DFT results

formula & symmetry & functional & bulk elastic modulus [GPa] \\
\hline
NbMo₂ & Cmme, no. 67 & PET-OMat-S (machine-learned potential) & 219 \\
Be2AgGaSe4 & I-42m & MACE-MPA-0+D3(BJ) (machine-learned potential) & 67 \\
TaNb2Cr2Mo & Cmmm & MACE-MPA-0 (machine-learned potential) & 240 \\
Rh3Zn2Sb & P-3m1 & PET-OMat-S (machine-learned potential) & 160 \\